Relaxed structures from a DFT study of RhCl adsorbed on Si-terminated MnP-type RhSi(011) (axes b < a < c) precovered with 7.6 Cl per nm²

They can include metastable forms and reference structures, such as a clean host or a free molecule. Learned potentials proposed many of the starting structures, and made any amorphous part.

A slab (Cl13Rh49Si48), relaxed in rev-vdW-DF2 with the first 48 atoms held:
110
Lattice="13.2151 0 0 -5.5688 11.9845 0 0 0 22.5" pbc="T T F"
Si 12.645 1.027 6
Si 5.431 1.414 6
Si 7.949 4.023 6
Si 0.735 4.41 6
Si 3.253 7.019 6
Si 9.255 7.406 6
Si -1.443 10.016 6
Si 4.559 10.403 6
Rh 10.353 0.718 6.726
Rh 1.421 2.201 6.726
Rh 5.657 3.714 6.726
Rh 9.94 5.197 6.726
Rh 0.961 6.71 6.726
Rh 5.244 8.194 6.726
Rh -3.735 9.707 6.726
Rh 0.548 11.19 6.726
Rh 3.475 0.243 6.992
Rh 7.711 1.756 6.992
Rh -1.221 3.239 6.992
Rh 3.015 4.752 6.992
Rh 7.298 6.235 6.992
Rh -1.681 7.748 6.992
Rh 2.602 9.231 6.992
Rh 6.838 10.744 6.992
Si 3.701 2.543 7.718
Si 9.702 2.93 7.718
Si -0.995 5.539 7.718
Si 5.006 5.926 7.718
Si 7.524 8.535 7.718
Si 0.31 8.922 7.718
Si 2.828 11.531 7.718
Si -4.386 11.918 7.718
Si 0.161 2.173 8.795
Si 6.162 2.559 8.795
Si 8.68 5.169 8.795
Si 1.466 5.556 8.795
Si 3.984 8.165 8.795
Si -3.23 8.552 8.795
Si -0.712 11.161 8.795
Si 5.289 11.548 8.795
Rh 6.848 0.35 9.521
Rh 11.084 1.863 9.521
Rh 2.152 3.346 9.521
Rh 6.388 4.859 9.521
Rh -2.544 6.343 9.521
Rh 1.692 7.856 9.521
Rh 5.975 9.339 9.521
Rh -3.004 10.852 9.521
Rh -0.457 4.402 9.716
Rh 3.751 5.946 9.735
Rh 8.053 7.387 9.722
Rh -0.942 8.934 9.744
Rh 4.236 1.405 9.796
Rh 8.441 2.928 9.762
Rh 3.36 10.393 9.785
Rh 7.57 11.895 9.768
Si 9.116 0.732 10.497
Si 1.95 1.068 10.514
Si 4.416 3.731 10.487
Si 10.468 4.086 10.485
Si -0.3 6.718 10.505
Si 5.777 7.063 10.494
Si 1.069 10.056 10.527
Si 8.25 9.671 10.576
Si 5.661 0.407 11.608
Si 11.688 0.838 11.638
Si 6.96 3.834 11.632
Si 9.428 6.459 11.57
Si 2.244 6.766 11.647
Si 4.782 9.385 11.599
Si -2.428 9.801 11.621
Si 0.981 3.446 11.685
Rh -1.383 3.16 12.159
Rh 3.052 4.584 12.215
Rh 7.138 6.153 12.24
Rh -1.725 7.613 12.194
Rh 3.362 0.126 12.332
Rh 7.66 1.577 12.281
Rh 2.469 9.075 12.276
Rh 6.766 10.592 12.296
Rh 0.724 1.165 12.449
Rh 9.172 4.129 12.437
Rh 5.033 2.608 12.48
Rh 0.303 5.627 12.456
Rh 4.526 7.158 12.491
Rh -0.15 10.157 12.534
Rh 4.141 11.582 12.452
Rh 8.861 8.733 12.661
Si 9.934 1.973 13.251
Si 2.731 2.379 13.285
Si 5.212 4.979 13.334
Si 1.929 11.229 13.346
Si 0.373 7.92 13.358
Si 6.589 8.229 13.389
Si -4.24 11.017 13.362
Si -1.698 4.956 13.655
Rh 9.717 6.278 13.838
Cl 6.442 1.986 14.374
Cl 3.275 8.053 14.377
Cl 5.503 11.002 14.376
Cl -1.384 11.134 14.427
Cl -3.36 8.172 15.073
Cl 9.915 2.055 15.319
Cl 2.468 2.609 15.32
Cl 5.303 4.931 15.396
Cl 0.251 7.921 15.421
Cl 6.505 8.16 15.45
Cl 1.999 11.141 15.407
Cl -4.508 11.34 15.391
Cl -0.785 4.571 15.487

A slab (Cl13Rh49Si48), relaxed in rev-vdW-DF2 with the first 48 atoms held:
110
Lattice="13.2151 0 0 -5.5688 11.9845 0 0 0 22.5" pbc="T T F"
Si 12.645 1.027 6
Si 5.431 1.414 6
Si 7.949 4.023 6
Si 0.735 4.41 6
Si 3.253 7.019 6
Si 9.255 7.406 6
Si -1.443 10.016 6
Si 4.559 10.403 6
Rh 10.353 0.718 6.726
Rh 1.421 2.201 6.726
Rh 5.657 3.714 6.726
Rh 9.94 5.197 6.726
Rh 0.961 6.71 6.726
Rh 5.244 8.194 6.726
Rh -3.735 9.707 6.726
Rh 0.548 11.19 6.726
Rh 3.475 0.243 6.992
Rh 7.711 1.756 6.992
Rh -1.221 3.239 6.992
Rh 3.015 4.752 6.992
Rh 7.298 6.235 6.992
Rh -1.681 7.748 6.992
Rh 2.602 9.231 6.992
Rh 6.838 10.744 6.992
Si 3.701 2.543 7.718
Si 9.702 2.93 7.718
Si -0.995 5.539 7.718
Si 5.006 5.926 7.718
Si 7.524 8.535 7.718
Si 0.31 8.922 7.718
Si 2.828 11.531 7.718
Si -4.386 11.918 7.718
Si 0.161 2.173 8.795
Si 6.162 2.559 8.795
Si 8.68 5.169 8.795
Si 1.466 5.556 8.795
Si 3.984 8.165 8.795
Si -3.23 8.552 8.795
Si -0.712 11.161 8.795
Si 5.289 11.548 8.795
Rh 6.848 0.35 9.521
Rh 11.084 1.863 9.521
Rh 2.152 3.346 9.521
Rh 6.388 4.859 9.521
Rh -2.544 6.343 9.521
Rh 1.692 7.856 9.521
Rh 5.975 9.339 9.521
Rh -3.004 10.852 9.521
Rh 4.238 1.41 9.716
Rh 8.442 2.924 9.713
Rh -0.474 4.401 9.803
Rh 3.756 5.933 9.802
Rh 8.063 7.406 9.753
Rh -0.952 8.912 9.755
Rh 3.364 10.392 9.798
Rh 7.572 11.923 9.8
Si 9.116 0.726 10.492
Si 1.959 1.076 10.467
Si 4.413 3.705 10.515
Si -0.287 6.718 10.505
Si 5.78 7.082 10.501
Si 8.247 9.712 10.521
Si 1.078 10.058 10.513
Si 10.434 4.049 10.593
Si 11.642 0.806 11.613
Si 0.949 3.407 11.589
Si 7.041 3.771 11.56
Si 9.468 6.386 11.612
Si 2.26 6.842 11.608
Si 4.808 9.428 11.609
Si -2.418 9.821 11.644
Si 5.651 0.416 11.657
Rh 3.317 0.149 12.161
Rh 7.706 1.569 12.205
Rh 7.154 6.124 12.18
Rh -1.331 3.089 12.347
Rh 2.934 4.588 12.324
Rh -1.733 7.585 12.256
Rh 6.799 10.575 12.331
Rh 5.001 2.556 12.443
Rh 2.493 9.127 12.353
Rh -0.156 10.142 12.445
Rh 0.719 1.162 12.49
Rh 0.332 5.625 12.491
Rh 4.533 7.191 12.53
Rh 8.849 8.585 12.479
Rh 4.149 11.609 12.512
Rh 9.326 4.225 12.68
Si 5.077 5.025 13.242
Si 2.799 2.186 13.31
Si 0.456 7.973 13.302
Si -4.125 10.963 13.304
Si 1.822 11.361 13.308
Si 9.809 1.943 13.391
Si -1.852 5.266 13.43
Si 6.651 8.206 13.36
Rh 6.824 3.87 13.877
Cl -0.414 2.097 14.421
Cl 1.718 4.937 14.413
Cl -2.995 7.855 14.365
Cl 3.379 8.186 14.437
Cl 5.558 10.94 14.409
Cl 8.373 4.92 15.14
Cl 1.462 11.523 15.338
Cl 3.133 2.127 15.354
Cl 0.285 8.113 15.356
Cl 6.701 8.069 15.421
Cl -3.973 10.913 15.362
Cl 9.738 1.832 15.454
Cl -1.61 5.152 15.482

A slab (Cl12Rh48Si48), relaxed in rev-vdW-DF2 with the first 48 atoms held:
108
Lattice="13.2151 0 0 -5.5688 11.9845 0 0 0 22.5" pbc="T T F"
Si 12.645 1.027 6
Si 5.431 1.414 6
Si 7.949 4.023 6
Si 0.735 4.41 6
Si 3.253 7.019 6
Si 9.255 7.406 6
Si -1.443 10.016 6
Si 4.559 10.403 6
Rh 10.353 0.718 6.726
Rh 1.421 2.201 6.726
Rh 5.657 3.714 6.726
Rh 9.94 5.197 6.726
Rh 0.961 6.71 6.726
Rh 5.244 8.194 6.726
Rh -3.735 9.707 6.726
Rh 0.548 11.19 6.726
Rh 3.475 0.243 6.992
Rh 7.711 1.756 6.992
Rh -1.221 3.239 6.992
Rh 3.015 4.752 6.992
Rh 7.298 6.235 6.992
Rh -1.681 7.748 6.992
Rh 2.602 9.231 6.992
Rh 6.838 10.744 6.992
Si 3.701 2.543 7.718
Si 9.702 2.93 7.718
Si -0.995 5.539 7.718
Si 5.006 5.926 7.718
Si 7.524 8.535 7.718
Si 0.31 8.922 7.718
Si 2.828 11.531 7.718
Si -4.386 11.918 7.718
Si 0.161 2.173 8.795
Si 6.162 2.559 8.795
Si 8.68 5.169 8.795
Si 1.466 5.556 8.795
Si 3.984 8.165 8.795
Si -3.23 8.552 8.795
Si -0.712 11.161 8.795
Si 5.289 11.548 8.795
Rh 6.848 0.35 9.521
Rh 11.084 1.863 9.521
Rh 2.152 3.346 9.521
Rh 6.388 4.859 9.521
Rh -2.544 6.343 9.521
Rh 1.692 7.856 9.521
Rh 5.975 9.339 9.521
Rh -3.004 10.852 9.521
Rh -0.451 4.396 9.718
Rh 3.749 5.946 9.739
Rh 8.061 7.394 9.713
Rh -0.941 8.945 9.738
Rh 4.238 1.407 9.796
Rh 8.43 2.92 9.754
Rh 3.359 10.395 9.781
Rh 7.565 11.909 9.758
Si 9.115 0.736 10.509
Si 1.95 1.075 10.518
Si 4.411 3.733 10.496
Si 10.48 4.074 10.472
Si -0.295 6.714 10.48
Si 5.774 7.071 10.463
Si 8.234 9.704 10.496
Si 1.076 10.055 10.523
Si 5.669 0.404 11.613
Si 4.768 9.393 11.591
Si 11.686 0.87 11.656
Si 0.977 3.442 11.72
Si 6.954 3.825 11.654
Si 9.463 6.432 11.692
Si 2.229 6.751 11.655
Si -2.438 9.79 11.652
Rh -1.368 3.196 12.214
Rh 3.048 4.576 12.229
Rh 7.132 6.152 12.16
Rh -1.709 7.577 12.184
Rh 3.366 0.116 12.332
Rh 7.672 1.589 12.3
Rh 2.471 9.07 12.283
Rh 6.76 10.586 12.262
Rh 9.211 4.142 12.4
Rh 8.815 8.64 12.449
Rh 0.724 1.143 12.454
Rh 5.028 2.591 12.483
Rh 0.285 5.631 12.451
Rh 4.532 7.159 12.48
Rh -0.155 10.142 12.518
Rh 4.145 11.588 12.46
Si 9.944 1.989 13.261
Si 2.724 2.359 13.294
Si 5.218 4.979 13.31
Si -2.017 5.329 13.262
Si 0.385 7.913 13.343
Si 6.607 8.197 13.308
Si -4.237 10.928 13.297
Si 1.933 11.225 13.346
Cl 6.438 1.995 14.387
Cl 3.332 8.065 14.384
Cl 5.518 10.895 14.359
Cl -1.337 11.14 14.419
Cl 10.064 2.015 15.323
Cl 2.419 2.554 15.331
Cl -2.422 5.552 15.28
Cl 5.329 4.957 15.371
Cl 0.29 7.832 15.406
Cl 6.888 8.072 15.351
Cl -4.409 11.049 15.356
Cl 2.006 11.138 15.408
